{"formula": "e + MnCl(CO)₅ → CO + MnCl(CO)₄+ + 2e (dissociative ionization, gas phase)", "xc": "ωB97M-V//ωB97X-D3(BJ)", "remark": "not checked against measurements; far from the other functionals", "thermochemical threshold at 0 K [eV]": 8.33}
{"formula": "amorphous In-Ga-Zn oxide (In:Ga:Zn = 1:2:1)", "case": "Ga atom (with a share of the trapped electrons; neighbours O at 1.86, 1.99, 2.03 and 2.07 Å; nearest metal Ga at 2.61 Å; 1.84 Å from the defect) at an O vacancy (charge 0; the missing O was bonded to 3 Ga; nearest metals Ga at 1.6 Å, Ga at 1.8 Å, Ga at 2.4 Å, Zn at 2.7 Å and Ga at 3.5 Å)", "xc": "LAK ΔSCF on r2SCAN geometries", "remark": "not checked against measurements; a learned potential made the glass", "Ga 2p core-level binding energy shift relative to the Ga average in the defect-free film [eV]": -0.30}
{"formula": "CrB-type niobium monoboride", "case": "single-crystalline, (010) top surface, in-plane current with I ⟂ [001], specularity parameter p = 0 at all surfaces", "xc": "r2SCAN + a Boltzmann size-effect model", "remark": "not checked against measurements; its bulk resistivity comes from a calculation that missed its lab check", "electrical resistivity as a 5 nm thin film at 295 K [uOhm cm]": 33.5, "electrical resistivity as a 10 nm thin film at 295 K [uOhm cm]": 23.6, "electrical resistivity as a 20 nm thin film at 295 K [uOhm cm]": 18.0}
{"formula": "wurtzite gallium nitride", "sg": "P6₃mc, No. 186", "case": "lithium incorporated on the gallium sublattice (LiGa)", "xc": "r2SCAN", "Li–N nearest-neighbour bond length for charge -1 [Å]": 1.96, "off-centre displacement of the Li atom at charge -1 [Å]": 0.16, "Li–N nearest-neighbour bond length for charge -2 [Å]": 1.99, "off-centre displacement of the Li atom at charge -2 [Å]": 0.01}
{"formula": "the aqueous cleavage of the Ge-Si bond of Ge(OH)2F-SiH3 (a cluster model of SiGe) by HF2⁻", "case": "3 further explicit waters, etchant at 1 mol/L, associative path", "xc": "LC-ωPBE-D3(BJ)/SMD//B3LYP-D4", "remark": "this method missed its lab check", "free energy of the pre-reaction complex with respect to the isolated reactants at 25 °C [kJ/mol]": 22.5, "Gibbs free energy of the first transition state (Ge-F bond formation and H transfer) relative to the separated reactants at 25 °C [kJ/mol]": 29.2, "G_rel of the 1st intermediate (adduct, T = 25 °C, referenced to separated reactants) [kJ/mol]": 12.2, "free energy of the Ge–F bond-forming/H-transfer transition state TS2 at 25 °C relative to the reactants at infinite separation [kJ/mol]": 70.9, "Gibbs free energy of the second intermediate (adduct) relative to the separated reactants at 25 °C [kJ/mol]": 38.2, "Gibbs free energy of TS3 (Ge-Si bond cleavage) relative to the separated reactants at 25 °C [kJ/mol]": 173.9}
{"formula": "the aqueous cleavage of the Si-N bond of Si(OSiH3)2(OH)-NHSiH3 (a cluster model of silicon oxynitride) by F⁻", "case": "3 further explicit waters, etchant at 1 mol/L, associative path", "xc": "ωB97M-V/C-PCM//B3LYP-D4", "remark": "this method missed its lab check", "ΔG(separated reactants → adduct IM3) at 25 °C [kJ/mol]": 43.6, "Gibbs energy ΔG of the post-reactive complex relative to the reactants at infinite separation (25 °C) [kJ/mol]": 9.2}
{"formula": "Si–O bond scission by HF(aq) in the Si(OH)₃-OB(OH)₂ cluster model of borosilicate glass", "case": "3 additional explicit H₂O, etchant at 1 mol L⁻¹, associative reaction path", "xc": "ωB97M-V/SMD//B3LYP-D4", "remark": "this method missed its lab check", "Eel(product complex) − Eel(separated reactants) [kJ/mol]": -68.2}
{"formula": "surface reaction SiH₃CH₂CHCH₂* → SiH₂CH₂CHCH₂* + H* on the Si-terminated PtSi(011) surface (axes b < a < c)", "xc": "harmonic transition-state theory on r2SCAN+rVV10//rev-vdW-DF2", "remark": "the same calculation in rev-vdW-DF2 missed its lab check on barriers; the saddle has no imaginary mode on a rigid slab; the barrier may be too low, as DFT didn't follow the whole path", "log10 of the forward rate coefficient in s⁻¹ at 200 °C": 8.0, "log10 of the forward rate coefficient in s⁻¹ at 300 °C": 8.6, "log10 of the forward rate coefficient in s⁻¹ at 400 °C": 9.0, "log10 of the site-normalized backward rate constant in s⁻¹ at unit coverages, 300 °C": -0.2, "log10 of the reaction probability per incident gas molecule at 300 °C": 0.0}